Relaxed structures from a DFT study of the reaction N-H* + ScCp3 → N-Sc(C5H5)2* + CpH (first ligand exchange) on β-Si3N4(0001) with 6.0 NH2 and 6.0 NH per nm²

They can include metastable forms, forms that only their symmetry keeps from distorting, and reference structures, such as a clean host or a free molecule. Many lattices were held, and may come from another functional. Learned potentials proposed many of the starting structures, and made any amorphous part.

A slab (10 C, 54 H, 69 N, 1 Sc and 45 Si atoms), relaxed in r2SCAN+rVV10 with the first 60 atoms held:
179
Lattice="13.1581 0 0 -6.5791 11.3953 0 0 0 27.5" pbc="T T F"
H 10.907 0.976 6
H 6.859 1.361 6
H 1.971 1.461 6
H 4.328 4.775 6
H 0.28 5.159 6
H 8.55 5.26 6
H -2.251 8.573 6
H 6.859 8.958 6
H 1.971 9.058 6
H 4.546 1.866 6.36
H -0.657 2.727 6.36
H 9.269 3.005 6.359
H -2.033 5.664 6.36
H 5.922 6.525 6.36
H 2.689 6.803 6.359
H 4.546 9.463 6.36
H -0.657 10.323 6.36
H -3.89 10.602 6.359
N 8.772 0 7.197
Si 10.487 0.212 7.197
Si 7.731 1.379 7.197
Si 1.52 2.207 7.197
N -0.203 2.392 7.197
N 4.609 2.426 7.197
N 8.752 2.779 7.197
N 2.193 3.798 7.197
Si 3.908 4.011 7.197
Si 1.152 5.177 7.197
Si 8.099 6.006 7.197
N -1.97 6.225 7.197
N 6.376 6.191 7.197
N 2.173 6.577 7.197
N -4.386 7.597 7.197
Si -2.672 7.809 7.197
Si 7.731 8.975 7.197
Si 1.52 9.804 7.197
N -0.203 9.989 7.197
N 4.609 10.023 7.197
N -4.406 10.375 7.197
N 4.386 0 8.649
N 10.985 1.02 8.649
N 1.97 1.372 8.649
N 6.783 1.406 8.649
Si 5.059 1.591 8.649
Si -1.152 2.42 8.649
Si 9.251 3.586 8.649
N -2.193 3.799 8.649
N 4.406 4.818 8.649
N 0.203 5.205 8.649
N 8.549 5.171 8.649
Si -1.52 5.389 8.649
Si 5.427 6.218 8.649
Si 2.672 7.384 8.649
N 4.386 7.597 8.649
N -2.173 8.617 8.649
N 1.97 8.969 8.649
N 6.782 9.003 8.649
Si 5.059 9.188 8.649
Si -1.152 10.017 8.649
Si -3.908 11.183 8.649
Si 10.492 0.199 10.101
Si 7.739 1.388 10.1
Si 1.505 2.207 10.101
N -0.219 2.391 10.091
N 4.611 2.411 10.086
N 8.763 2.789 10.092
N 2.192 3.799 10.134
Si 3.913 3.997 10.097
Si 1.16 5.193 10.1
Si 8.086 6.007 10.101
N -1.962 6.213 10.093
N 6.361 6.191 10.092
N 2.18 6.595 10.096
N -4.386 7.598 10.137
Si -2.663 7.799 10.103
Si 7.736 8.987 10.102
Si 1.506 9.798 10.121
N -0.218 9.985 10.097
N 4.615 10.007 10.095
N -4.402 10.388 10.093
N 2.193 11.392 10.138
N 6.789 1.429 11.546
Si 5.069 1.576 11.538
N 4.417 4.794 11.549
N 10.996 0.996 11.556
N 1.945 1.37 11.554
Si -1.163 2.406 11.55
Si 9.252 3.601 11.55
N -2.188 3.799 11.64
N 0.217 5.229 11.553
N 8.533 5.173 11.553
Si -1.504 5.386 11.553
Si 5.416 6.205 11.551
Si 2.66 7.407 11.56
N 4.383 7.593 11.649
N -2.162 8.596 11.56
N 1.935 8.973 11.594
N 6.791 9.02 11.558
Si 5.069 9.18 11.556
Si -1.157 10.003 11.561
Si -3.914 11.194 11.553
N -2.196 11.387 11.635
N -0.155 2.433 12.929
N 4.514 2.426 12.905
N 8.773 2.718 12.927
N -2.023 6.247 12.935
N 6.43 6.23 12.926
N 2.205 6.498 12.941
N 4.538 10.038 12.937
N -4.401 10.318 12.939
Si 10.465 0.225 13.017
Si 7.716 1.374 13.01
Si 1.535 2.206 13.015
Si 3.895 4.008 13.001
Si 1.142 5.153 13.013
Si 8.122 6.007 13.015
Si -2.678 7.822 13.021
Si 7.725 8.957 13.016
N -0.168 10.041 12.952
Si 1.525 9.801 13.099
N 8.762 0.012 13.191
N 2.191 3.796 13.19
N -4.383 7.598 13.188
H 4.078 1.792 13.577
H 9.533 2.664 13.607
H -0.488 3.135 13.593
H -2.444 5.612 13.614
H 3.015 6.374 13.553
H 6.093 6.913 13.606
H 4.12 9.406 13.62
H -3.637 10.267 13.615
H -0.521 10.72 13.627
H 5.94 2.11 14.308
H 1.982 7.965 14.275
N 10.969 1.127 14.403
N 2.091 1.37 14.42
N 6.658 1.397 14.371
H 11.952 1.371 14.429
N 4.399 4.891 14.388
N 0.116 5.072 14.399
N 8.673 5.168 14.421
N -2.225 8.717 14.432
N 6.712 8.895 14.424
H 1.79 0.413 14.548
H 8.375 4.208 14.536
H 5.387 5.094 14.461
N 1.98 8.958 14.534
H 6.051 9.655 14.526
H -0.546 5.82 14.551
H -1.238 8.912 14.552
H 10.654 0.779 15.297
H 7.095 1.42 15.281
H 2.048 1.9 15.28
H 4.015 4.589 15.274
H 0.549 4.764 15.258
H 8.586 5.689 15.284
H -2.645 8.373 15.287
H 7.225 8.736 15.283
H 8.73 0.427 15.542
H 2.226 6.043 15.538
H 4.628 7.17 15.877
H -0.223 10.891 16.315
C 2.572 6.531 16.434
C 8.51 0.009 16.512
C 3.835 7.135 16.614
Sc 2.192 8.976 16.574
C 0.682 10.874 16.909
H 10.487 0.048 17.555
C 1.813 6.736 17.611
C 2.861 11.161 17.551
H 0.799 6.394 17.784
C 3.86 7.704 17.913
C 0.843 10.307 18.198
H 4.691 8.239 18.356
C 2.619 7.439 18.532
C 2.184 10.499 18.596
H 0.073 9.821 18.784
H 2.325 7.743 19.526
H 2.624 10.174 19.528

A slab (10 C, 54 H, 69 N, 1 Sc and 45 Si atoms), relaxed in r2SCAN+rVV10 with the first 60 atoms held:
179
Lattice="13.1581 0 0 -6.5791 11.3953 0 0 0 27.5" pbc="T T F"
H 10.907 0.976 6
H 6.859 1.361 6
H 1.971 1.461 6
H 4.328 4.775 6
H 0.28 5.159 6
H 8.55 5.26 6
H -2.251 8.573 6
H 6.859 8.958 6
H 1.971 9.058 6
H 4.546 1.866 6.36
H -0.657 2.727 6.36
H 9.269 3.005 6.359
H -2.033 5.664 6.36
H 5.922 6.525 6.36
H 2.689 6.803 6.359
H 4.546 9.463 6.36
H -0.657 10.323 6.36
H -3.89 10.602 6.359
N 8.772 0 7.197
Si 10.487 0.212 7.197
Si 7.731 1.379 7.197
Si 1.52 2.207 7.197
N -0.203 2.392 7.197
N 4.609 2.426 7.197
N 8.752 2.779 7.197
N 2.193 3.798 7.197
Si 3.908 4.011 7.197
Si 1.152 5.177 7.197
Si 8.099 6.006 7.197
N -1.97 6.225 7.197
N 6.376 6.191 7.197
N 2.173 6.577 7.197
N -4.386 7.597 7.197
Si -2.672 7.809 7.197
Si 7.731 8.975 7.197
Si 1.52 9.804 7.197
N -0.203 9.989 7.197
N 4.609 10.023 7.197
N -4.406 10.375 7.197
N 4.386 0 8.649
N 10.985 1.02 8.649
N 1.97 1.372 8.649
N 6.783 1.406 8.649
Si 5.059 1.591 8.649
Si -1.152 2.42 8.649
Si 9.251 3.586 8.649
N -2.193 3.799 8.649
N 4.406 4.818 8.649
N 0.203 5.205 8.649
N 8.549 5.171 8.649
Si -1.52 5.389 8.649
Si 5.427 6.218 8.649
Si 2.672 7.384 8.649
N 4.386 7.597 8.649
N -2.173 8.617 8.649
N 1.97 8.969 8.649
N 6.782 9.003 8.649
Si 5.059 9.188 8.649
Si -1.152 10.017 8.649
Si -3.908 11.183 8.649
Si 10.492 0.199 10.098
Si 7.739 1.386 10.101
Si 1.507 2.208 10.1
N -0.217 2.392 10.092
N 4.618 2.414 10.094
N 8.76 2.789 10.091
N 2.193 3.8 10.132
Si 3.914 3.999 10.101
Si 1.159 5.191 10.101
Si 8.084 6.007 10.1
N -1.963 6.21 10.095
N 6.358 6.193 10.096
N 2.179 6.595 10.098
N -4.386 7.597 10.13
Si -2.664 7.797 10.098
Si 7.737 8.987 10.099
Si 1.509 9.801 10.114
N -0.216 9.988 10.093
N 4.615 10.008 10.095
N -4.399 10.387 10.091
N 2.194 11.393 10.133
N 10.993 1.002 11.546
N 1.96 1.373 11.549
N -2.161 8.6 11.547
N 6.794 1.416 11.554
Si 5.076 1.585 11.554
Si -1.161 2.407 11.553
Si 9.243 3.597 11.552
N 4.412 4.802 11.555
N 0.212 5.213 11.553
N 8.529 5.17 11.55
Si -1.507 5.384 11.556
Si 5.412 6.21 11.557
Si 2.657 7.405 11.565
N 1.95 8.979 11.579
N 6.789 9.016 11.551
Si 5.069 9.186 11.559
Si -1.154 10.007 11.556
Si -3.908 11.195 11.551
N -2.19 11.394 11.645
N 10.963 3.796 11.65
N 4.38 7.599 11.659
N -0.148 2.414 12.928
N 4.57 2.451 12.939
N 8.744 2.727 12.935
N -2.017 6.25 12.945
N 6.417 6.213 12.94
N 2.166 6.508 12.938
N -0.154 10.03 12.942
N 4.557 10.056 12.949
N -4.405 10.318 12.929
Si 10.468 0.242 13.009
Si 7.721 1.359 13.017
Si 1.545 2.199 13.013
Si 3.902 4.023 13.016
Si 1.144 5.14 13.011
Si 8.111 6.001 13.01
Si -2.689 7.826 13.001
Si 7.731 8.952 13.002
Si 1.543 9.796 13.081
N 8.775 0.003 13.191
N 2.201 3.788 13.178
N 8.771 7.586 13.158
H 4.143 1.817 13.617
H 9.517 2.668 13.601
H -0.475 3.107 13.604
H -2.492 5.619 13.595
H 2.912 6.481 13.634
H 6.093 6.907 13.615
H 4.111 9.415 13.608
H -3.642 10.253 13.606
H -0.49 10.727 13.609
N 10.903 1.202 14.378
N 6.72 1.29 14.428
N 2.107 1.366 14.419
N 4.343 4.922 14.432
N 0.125 5.031 14.4
N 8.685 5.175 14.417
H 1.573 8.016 14.36
N -2.271 8.773 14.378
N 6.736 8.869 14.41
H -1.297 9.038 14.44
H 1.801 0.41 14.544
H 11.877 1.42 14.533
H 8.385 4.218 14.548
H 5.329 5.124 14.541
H -0.627 5.699 14.489
N 1.973 8.953 14.514
H 6.077 9.625 14.522
H 6.056 2.041 14.562
H 10.415 0.991 15.236
H 7.226 1.083 15.28
H 2.025 1.896 15.277
H 3.952 4.538 15.284
H 0.589 4.848 15.279
H 8.622 5.709 15.274
H -2.616 8.425 15.263
H 7.249 8.716 15.27
H 4.617 10.44 15.478
H -0.413 7.398 15.597
H 4.988 7.886 16.201
H -0.879 9.904 16.437
C 4.345 9.998 16.422
C -0.105 7.815 16.543
Sc 2.099 8.961 16.561
C 4.534 8.656 16.812
C -0.34 9.137 16.98
H 9.976 0.323 17.489
H 1.009 6.133 17.498
C 0.666 7.16 17.532
C 3.679 10.672 17.473
C 4.008 8.507 18.12
C 0.271 9.291 18.251
C 3.491 9.753 18.531
C 0.876 8.066 18.596
H 4.003 7.594 18.701
H 0.263 10.189 18.854
H 1.428 7.863 19.502
H 3.009 9.963 19.475

A slab (10 C, 54 H, 69 N, 1 Sc and 45 Si atoms), relaxed in r2SCAN+rVV10 with the first 60 atoms held:
179
Lattice="13.1581 0 0 -6.5791 11.3953 0 0 0 27.5" pbc="T T F"
H 10.907 0.976 6
H 6.859 1.361 6
H 1.971 1.461 6
H 4.328 4.775 6
H 0.28 5.159 6
H 8.55 5.26 6
H -2.251 8.573 6
H 6.859 8.958 6
H 1.971 9.058 6
H 4.546 1.866 6.36
H -0.657 2.727 6.36
H 9.268 3.005 6.359
H -2.033 5.664 6.36
H 5.922 6.525 6.36
H 2.69 6.803 6.359
H 4.546 9.463 6.36
H -0.657 10.323 6.36
H -3.89 10.602 6.359
N 8.772 0 7.197
Si 10.487 0.212 7.197
Si 7.731 1.378 7.197
Si 1.52 2.207 7.197
N -0.203 2.392 7.197
N 4.609 2.426 7.197
N 8.752 2.779 7.197
N 2.193 3.798 7.197
Si 3.908 4.011 7.197
Si 1.152 5.177 7.197
Si 8.099 6.006 7.197
N -1.97 6.225 7.197
N 6.376 6.19 7.197
N 2.173 6.577 7.197
N -4.386 7.597 7.197
Si -2.672 7.809 7.197
Si 7.731 8.975 7.197
Si 1.52 9.804 7.197
N -0.203 9.989 7.197
N 4.609 10.023 7.197
N -4.406 10.375 7.197
N 4.386 0 8.649
N 10.985 1.02 8.649
N 1.97 1.372 8.649
N 6.782 1.406 8.649
Si 5.059 1.591 8.649
Si -1.152 2.42 8.649
Si 9.251 3.586 8.649
N -2.193 3.798 8.649
N 4.406 4.818 8.649
N 0.203 5.205 8.649
N 8.549 5.171 8.649
Si -1.52 5.39 8.649
Si 5.427 6.218 8.649
Si 2.672 7.384 8.649
N 4.386 7.597 8.649
N -2.173 8.617 8.649
N 1.97 8.969 8.649
N 6.782 9.003 8.649
Si 5.059 9.188 8.649
Si -1.152 10.017 8.649
Si -3.908 11.183 8.649
Si 10.491 0.199 10.103
Si 7.74 1.388 10.099
Si 1.503 2.207 10.102
N -0.22 2.389 10.094
N 4.61 2.412 10.085
N 8.764 2.789 10.091
N 2.191 3.799 10.134
Si 3.912 3.997 10.097
Si 1.16 5.193 10.102
Si 8.086 6.007 10.1
N -1.961 6.212 10.094
N 6.361 6.191 10.093
N 2.182 6.595 10.098
N -4.386 7.598 10.134
Si -2.663 7.798 10.103
Si 7.736 8.988 10.101
Si 1.506 9.797 10.12
N -0.218 9.985 10.095
N 4.616 10.008 10.096
N -4.402 10.388 10.092
N 2.193 11.391 10.137
N 6.79 1.431 11.546
Si 5.07 1.576 11.536
Si 9.255 3.602 11.548
N 10.99 0.997 11.56
N 1.941 1.371 11.556
Si -1.165 2.404 11.555
N -2.186 3.799 11.64
N 4.416 4.795 11.55
N 0.219 5.229 11.559
N 8.535 5.173 11.552
Si -1.502 5.387 11.555
Si 5.416 6.205 11.552
Si 2.663 7.407 11.563
N -2.163 8.595 11.559
N 1.933 8.972 11.593
N 6.793 9.022 11.558
Si 5.072 9.184 11.558
Si -1.161 10.004 11.557
Si -3.914 11.197 11.552
N -2.197 11.388 11.63
N 4.386 7.595 11.654
N -0.163 2.421 12.939
N 4.514 2.423 12.903
N 8.775 2.721 12.925
N -2.019 6.246 12.937
N 6.431 6.227 12.927
N 2.212 6.498 12.945
N -0.174 10.047 12.947
N 4.54 10.044 12.939
N -4.397 10.319 12.938
Si 10.456 0.226 13.021
Si 7.719 1.378 13.009
Si 1.53 2.204 13.019
Si 3.891 4.003 12.999
Si 1.145 5.158 13.021
Si 8.125 6.006 13.014
Si -2.676 7.821 13.022
Si 7.73 8.959 13.014
Si 1.517 9.803 13.094
N 8.754 0.012 13.197
N 2.187 3.794 13.189
N -4.382 7.597 13.185
H 4.087 1.789 13.58
H 9.532 2.67 13.608
H -0.501 3.111 13.612
H -2.436 5.612 13.62
H 3.015 6.361 13.564
H 6.108 6.924 13.6
H 4.12 9.413 13.622
H -3.635 10.269 13.615
H -0.528 10.741 13.605
H 5.963 2.145 14.331
H 2.064 7.975 14.268
N 10.932 1.112 14.43
N 2.091 1.369 14.423
N 6.663 1.413 14.369
N 4.392 4.879 14.39
N 0.133 5.09 14.417
N 8.674 5.167 14.421
N -2.223 8.716 14.432
N 6.718 8.895 14.416
H 11.918 1.322 14.525
H 8.366 4.209 14.533
H 5.376 5.106 14.462
H -1.235 8.907 14.548
N 1.986 8.967 14.52
H 6.058 9.653 14.538
H 1.79 0.413 14.555
H -0.525 5.843 14.567
H 4.546 7.421 15.192
H 10.547 0.753 15.294
H 7.103 1.39 15.276
H 2.053 1.899 15.282
H 4.023 4.56 15.275
H 0.589 4.809 15.274
H 8.576 5.689 15.282
H -2.638 8.371 15.288
H 7.209 8.685 15.276
H -0.239 10.811 15.805
H 2.442 5.999 16.042
C 4.108 7.461 16.178
H 8.629 0.743 16.296
Sc 2.242 9.046 16.544
C 3.005 6.709 16.633
C 0.394 10.685 16.67
C 1.593 11.387 16.929
C 4.52 8.309 17.234
H 5.341 9.015 17.198
C 0.185 9.783 17.738
H -0.65 9.099 17.833
C 2.742 7.081 17.979
C 2.114 10.929 18.168
C 3.694 8.053 18.352
H 1.961 6.68 18.612
H 3.021 11.276 18.645
C 1.234 9.949 18.67
H 3.761 8.544 19.312
H 1.355 9.397 19.591

A slab (10 C, 54 H, 69 N, 1 Sc and 45 Si atoms), relaxed in r2SCAN+rVV10 with the first 60 atoms held:
179
Lattice="13.1581 0 0 -6.5791 11.3953 0 0 0 27.5" pbc="T T F"
H 10.907 0.976 6
H 6.859 1.361 6
H 1.971 1.461 6
H 4.328 4.775 6
H 0.28 5.159 6
H 8.55 5.26 6
H -2.251 8.573 6
H 6.859 8.958 6
H 1.971 9.058 6
H 4.546 1.866 6.36
H -0.657 2.727 6.36
H 9.268 3.005 6.359
H -2.033 5.664 6.36
H 5.922 6.525 6.36
H 2.69 6.803 6.359
H 4.546 9.463 6.36
H -0.657 10.323 6.36
H -3.89 10.602 6.359
N 8.772 0 7.197
Si 10.487 0.212 7.197
Si 7.731 1.378 7.197
Si 1.52 2.207 7.197
N -0.203 2.392 7.197
N 4.609 2.426 7.197
N 8.752 2.779 7.197
N 2.193 3.798 7.197
Si 3.908 4.011 7.197
Si 1.152 5.177 7.197
Si 8.099 6.006 7.197
N -1.97 6.225 7.197
N 6.376 6.19 7.197
N 2.173 6.577 7.197
N -4.386 7.597 7.197
Si -2.672 7.809 7.197
Si 7.731 8.975 7.197
Si 1.52 9.804 7.197
N -0.203 9.989 7.197
N 4.609 10.023 7.197
N -4.406 10.375 7.197
N 4.386 0 8.649
N 10.985 1.02 8.649
N 1.97 1.372 8.649
N 6.782 1.406 8.649
Si 5.059 1.591 8.649
Si -1.152 2.42 8.649
Si 9.251 3.586 8.649
N -2.193 3.798 8.649
N 4.406 4.818 8.649
N 0.203 5.205 8.649
N 8.549 5.171 8.649
Si -1.52 5.39 8.649
Si 5.427 6.218 8.649
Si 2.672 7.384 8.649
N 4.386 7.597 8.649
N -2.173 8.617 8.649
N 1.97 8.969 8.649
N 6.782 9.003 8.649
Si 5.059 9.188 8.649
Si -1.152 10.017 8.649
Si -3.908 11.183 8.649
Si 10.492 0.198 10.099
Si 7.739 1.387 10.101
Si 1.507 2.208 10.099
N -0.216 2.391 10.088
N 4.616 2.413 10.091
N 8.759 2.79 10.091
N 2.193 3.801 10.133
Si 3.914 3.998 10.1
Si 1.16 5.193 10.097
Si 8.085 6.007 10.102
N -1.966 6.212 10.091
N 6.359 6.193 10.095
N 2.179 6.596 10.097
N -4.387 7.598 10.137
Si -2.665 7.799 10.103
Si 7.735 8.987 10.103
Si 1.508 9.799 10.122
N -0.217 9.985 10.097
N 4.613 10.005 10.096
N -4.4 10.386 10.092
N 2.193 11.392 10.138
N 10.998 0.996 11.548
N 1.959 1.371 11.548
Si 5.073 1.58 11.547
Si -1.161 2.405 11.546
N 0.212 5.223 11.543
Si -1.509 5.382 11.548
N 6.792 1.422 11.553
Si 9.246 3.599 11.551
N 10.965 3.795 11.639
N 4.417 4.799 11.555
N 8.528 5.172 11.555
Si 5.414 6.21 11.554
Si 2.655 7.406 11.565
N -2.163 8.598 11.559
N 1.94 8.977 11.596
N 6.789 9.02 11.558
Si 5.066 9.184 11.56
Si -1.155 10.005 11.562
Si -3.908 11.194 11.55
N -2.192 11.39 11.639
N 4.378 7.596 11.655
N -0.14 2.435 12.912
N 4.544 2.436 12.926
N 8.762 2.72 12.931
N -2.037 6.241 12.929
N 6.421 6.23 12.936
N 2.179 6.499 12.941
N -0.161 10.039 12.948
N 4.547 10.049 12.944
N -4.399 10.319 12.935
Si 10.474 0.237 13.017
Si 7.72 1.365 13.016
Si 1.546 2.203 13.007
Si 3.903 4.015 13.01
Si 1.138 5.137 13.001
Si 8.115 6.009 13.016
Si -2.682 7.822 13.018
Si 7.724 8.961 13.016
Si 1.53 9.799 13.103
N 8.773 0.008 13.199
N 2.202 3.792 13.181
N -4.388 7.599 13.187
H 4.106 1.803 13.597
H 9.541 2.653 13.59
H -0.458 3.152 13.57
H -2.494 5.606 13.587
H 2.966 6.421 13.586
H 6.086 6.916 13.614
H 4.142 9.416 13.634
H -3.638 10.269 13.614
H -0.52 10.702 13.636
H 1.733 7.963 14.319
N 10.979 1.187 14.355
N 6.694 1.35 14.41
N 2.099 1.37 14.417
H 11.951 1.462 14.389
H 5.99 2.078 14.42
N 4.375 4.9 14.422
N 0.08 5.012 14.352
N 8.676 5.169 14.417
H -0.641 5.716 14.436
N -2.224 8.712 14.428
N 6.715 8.908 14.425
H 1.789 0.415 14.542
H 8.39 4.205 14.529
H 5.362 5.118 14.492
H -1.239 8.919 14.546
H 6.063 9.676 14.529
N 1.925 8.944 14.555
H 0.505 4.793 15.241
H 10.577 1.057 15.267
H 7.178 1.313 15.297
H 2.016 1.902 15.274
H 4.033 4.49 15.283
H 8.601 5.686 15.283
H -2.644 8.38 15.286
H 7.227 8.742 15.283
H 8.83 0.258 15.464
H 2.362 6.001 15.542
H -0.109 6.792 16.291
C 2.083 6.436 16.488
H 4.558 10.806 16.532
C 2.387 11.314 16.479
Sc 2.128 8.901 16.605
C 0.793 6.856 16.883
C 3.594 10.815 17.025
H 0.313 11.341 17.292
C 1.36 11.097 17.426
H 4.049 6.554 17.531
C 2.982 6.746 17.537
C 0.896 7.413 18.182
C 3.313 10.308 18.316
C 2.244 7.328 18.589
C 1.936 10.487 18.564
H 0.08 7.822 18.764
H 4.028 9.859 18.991
H 2.645 7.677 19.53
H 1.409 10.189 19.46
